Calculated properties

Crystal & Space group & Case & expt. & Theory & Result \\
\hline
ZnMnNiO$_{4}$ & Imma, no. 74 & - & - & DFT (PBE) & volumetric mass density 5.573 g cm⁻³; nearest-neighbor distance averaged over all atoms 1.937 angstrom; unit-cell parameter a 5.841 angstrom; b-axis lattice constant 5.849 angstrom; cell parameter along the c axis 8.477 angstrom; mean distance between the manganese site and the 6 closest atoms 1.932 angstrom \\
TiAlSc$_{2}$O$_{6}$ & R32, no. 155 & - & - & DFT (PBE) & volumetric mass density 3.644 g cm⁻³; nearest-neighbor distance averaged over all atoms 1.874 angstrom; unit-cell parameter a 5.338 angstrom; cell parameter along the c axis 14.44 angstrom; mean distance between the aluminum site and the 3 closest atoms 1.745 angstrom \\
B2 TiRu & Pm-3m & - & a = 3.06 Å (CsCl type) & DFT (PBE) & volumetric mass density 8.459 g cm⁻³; nearest-neighbor distance averaged over all atoms 2.668 angstrom; unit-cell parameter a 3.081 angstrom; mean distance between the titanium site and the 8 closest atoms 2.668 angstrom \\
CsKSnCl6 & F-43m & -0.8% uniaxial strain along [001] & - & DFT (PBE) & volumetric mass density 2.882 g cm⁻³; nearest-neighbor distance averaged over all atoms 2.750 angstrom; min. Sn–1NN distance 2.473 angstrom; first-shell Sn bond distance (max.) 2.477 angstrom; avg. transverse strain ε$_{T}$ 0.266 % \\
InSbSTe$_{2}$ & Pm, no. 6 & - & - & DFT (PBEsol) & volumetric mass density 6.043 g cm⁻³; nearest-neighbor distance averaged over all atoms 2.755 angstrom; unit-cell parameter a 7.120 angstrom; b-axis lattice constant 4.133 angstrom; cell parameter along the c axis 10.16 angstrom; angle β between the conventional lattice vectors a and c 105.7 degrees \\
Cd$_{2}$ZnS$_{3}$ & P3m1, no. 156 & - & - & DFT (PBE) & volumetric mass density 4.472 g cm⁻³; nearest-neighbor distance averaged over all atoms 2.456 angstrom; unit-cell parameter a 4.063 angstrom; cell parameter along the c axis 10.04 angstrom; mean distance between the sulfur site and the 4 closest atoms 2.497 angstrom \\
In$_{3}$B$_{5}$N$_{8}$ & P3m1, no. 156 & - & - & PBE+D3(BJ) & volumetric mass density 4.660 g cm⁻³; nearest-neighbor distance averaged over all atoms 1.808 angstrom; unit-cell parameter a 2.652 angstrom; cell parameter along the c axis 29.87 angstrom; mean distance between the In site and its first-shell neighbors 2.283 angstrom \\
CuS & F-43m, no. 216 & - & CuS (covellite, P63/mmc): density = 4.7 g/cm³ (specific gravity); CuS (zincblende, F-43m): a = 5.387 Å (film, electron diffraction) & DFT (r2SCAN) & volumetric mass density 4.610 g cm⁻³; nearest-neighbor distance averaged over all atoms 2.236 angstrom; unit-cell parameter a 5.165 angstrom; mean distance between the sulfur site and the 4 closest atoms 2.236 angstrom \\